First-principles data

Pd6SiAs2 in P-62m, pair: As Si by PET-MAD, in a cluster expansion on structures that the potential relaxed and DFT didn't → disordering temperature by a learned potential's cluster expansion 1453 K, share of antisites at 1000 K by a learned potential's cluster expansion 15.2 %, ordering energy by a learned potential's cluster expansion 27 meV per atom